Computed values

CoPt(001) (P4/mmm) on an YOF(0001) (R-3m) substrate by r2SCAN+rVV10 with HSE06 band edges (remark: this method failed a lab check: a barrier's change between two metals on one substrate) → Φ_Bn 2.65 eV, Φ_Bp 4.01 eV
CuI(110) (F-43m) on AlInAs2(100) (P-4m2) [zincblende (110)], fit 3 by r2SCAN+rVV10 (remark: this method missed its lab check) → barrier height for holes going from CuI to AlInAs2 0.89 eV, barrier height for electrons going from AlInAs2 to CuI 1.30 eV
Ba2ZnBi2(010) (Ibam) on 4H SiC(11-20) by r2SCAN+rVV10 with HSE06 band edges → barrier height for holes going from Ba2ZnBi2 to SiC 1.96 eV, barrier height for electrons going from SiC to Ba2ZnBi2 -1.15 eV
Sn(100)/monolayer SnO contact by r2SCAN+rVV10 with HSE06 band edges (remark: this method failed a lab check: a barrier's change between two contacts, against spectra) → Φ_Bn 1.749 eV, Φ_Bp 2.24 eV
F-43m GaSb(100) on Pm-3m SrTiO3(100) by r2SCAN+rVV10 with HSE06 band edges → barrier height for holes going from GaSb to SrTiO3 3.46 eV, barrier height for electrons going from SrTiO3 to GaSb 0.74 eV
the interface of Ge on Si(111) by HSE06 → barrier height for holes going from Ge to Si 0.94 eV, barrier height for electrons going from Si to Ge 0.35 eV
GaAs(110) (F-43m) on AlAs(110) (F-43m) by r2SCAN+rVV10 with HSE06 band edges → barrier height for holes going from GaAs to AlAs 0.65 eV, barrier height for electrons going from AlAs to GaAs -0.03 eV [measured: the interface of GaAs with AlAs: valence band offset 0.44 eV (GaAs's edge is the higher, 300 K), conduction band offset 0.29 eV (AlAs's edge is the higher, 300 K)]
As in place of N at the interface of In0.25Ga0.75N on GaN(0001), 2.85×10¹⁴ per cm² by HSE06 → segregation energy E_seg from the GaN interior -0.46 eV, segregation energy E_seg from the In0.25Ga0.75N interior -0.14 eV, E(dopant in In0.25Ga0.75N) − E(dopant in GaN) -0.33 eV, shift of the VBO and CBO (In0.25Ga0.75N − GaN) -0.14 eV
MgGeP2(110) (I-42d) on top of Si(111) (Fd-3m) by r2SCAN+rVV10 → minimum distance across the interface d_min 2.23 Å
LiPb(01-12) (R-3m) on top of Dy2O3(110) (Ia-3) by r2SCAN+rVV10 (remark: this method failed a lab check: work of separation) → ideal work of separation 1.06 J m⁻²
a-Ba0.6Si0.4O1.4/GaAs gate stack by dielectric-dependent PBE0 (remark: a learned potential made the glass; this method failed its lab check) → calculated band-gap energy of the gate insulator 6.277 eV
BaNbO3(100) (Pm-3m) on a CaZn2P2(0001) (P-3m1) substrate by r2SCAN+rVV10 with HSE06 band edges (remark: this method failed a lab check: a barrier's change between two metals on one substrate) → Φ_Bn 0.43 eV, Φ_Bp 1.07 eV
bilayer with PtS2 on top of MoTeSe by r2SCAN+rVV10 with HSE06 band edges (remark: this method failed a lab check: barrier for holes) → barrier height for holes going from MoTeSe to PtS2 1.108 eV
Si(100) (Fd-3m) on PtGeSe(010) (Pca21) by r2SCAN+rVV10 with HSE06 band edges → barrier height for holes going from Si to PtGeSe 0.36 eV, barrier height for electrons going from PtGeSe to Si 0.58 eV
interface between Hf2Si and AlN(0001) by r2SCAN with HSE06 band edges (remark: this method failed its lab check) → Φ_Bn 2.59 eV, Φ_Bp 3.02 eV
β-(Al0.375Ga0.625)2O3/β-Al0.25In0.5Ga1.25O3 heterojunction on β-Ga2O3(010) by a dielectric-dependent hybrid + SOC (remark: this method failed a lab check: barrier for holes) → barrier height for holes going from β-(Al0.375Ga0.625)2O3 to β-Al0.25In0.5Ga1.25O3 -0.100 eV